According to PET-OMat-S (machine-learned potential), Cr5Mn (space group Cmmm, orthorhombic) has a B0 of 181 GPa.
According to r2SCAN+D3(BJ), a nanosheet of S3Sc2 (space group P-3m1, trigonal) (2 layers) has an average electron effective mass of 0.82 m₀.